Calculated properties

[r2SCAN meta-GGA] Cu (space group Fm-3m), Ru_Cu-B_i pair, 108 atoms in the defect-free supercell: Ru–B interatomic distance (most energetically favourable geometry identified) = 1.91 Å